Computed values

Y5P4Sb in R-3m ((10-10) in-plane biaxial strain of -4.5%, no out-of-plane cell relaxation) was studied in DFT-r2SCAN, where its density of states within about 0.2 eV of the Fermi energy equals 0.144 states/eV per atom, its strain energy per atom equals 70.85 meV atom⁻¹ and its ⟨σ_∥⟩ (tension positive) equals -11.39 GPa. Pb in Pm-3n was studied in DFT-PBEsol (remark: doubtful: the k-mesh, or the interpolation on it, may be too coarse), where its density of states within about 0.2 eV of the Fermi energy equals 0.638 states/eV per atom. Within DFT-PBEsol, α-CTa2 in P-3m1 is found to have a density of states within about 0.2 eV of the Fermi energy of 0.235 states/eV per atom and an average v_F of 4.512 10⁵ m/s. L12 TaIr3 in Pm-3m was studied in OFR2, where its density of states within about 0.2 eV of the Fermi energy equals 0.353 states/eV per atom and its average v_F equals 6.171 10⁵ m/s. Within DFT-r2SCAN, Cr6SnP in Pm-3 (remark: doubtful) is found to have a density of states within about 0.2 eV of the Fermi energy of 0.832 states/eV per atom, a G_VRH of 99.84 GPa, an aggregate Young's modulus Y (VRH) of 256.5 GPa, a C11 of 342.2 GPa, a Poisson's ratio (Voigt–Reuss–Hill average) of 0.285 and a speed of sound (longitudinal, polycrystalline) of 6.534 km/s. CrV3P4 in Pm (in the CrMn3P4 lattice) was studied in HISS, where its density of states within about 0.2 eV of the Fermi energy equals 0.339 states/eV per atom. FeTaTe3 in P21/m (ferromagnetically ordered) was studied in HSE06+D3(BJ), where its density of states within about 0.2 eV of the Fermi energy equals 0.284 states/eV per atom, its spin polarisation near the Fermi level equals -30.05 % and its largest local spin magnetic moment μ_spin equals 2.903 μ_B. Within GAM, TiSi3NbC5 in P3m1 (under uniaxial strain of +1% in the [0001] direction) is found to have a density of states within about 0.2 eV of the Fermi energy of 0.297 states/eV per atom, a strain energy per atom of 1.048 meV atom⁻¹ and a uniaxial normal stress (compression negative) of 3.376 GPa.